Calculated properties

W_i in amorphous LaAlO₃, q = +5, ensemble mean over amorphous models, lowest-energy site in each; DFT-r2SCAN (remark: this method missed its lab check; a learned potential made the glass); nearest-neighbor distance of W 1.83 Å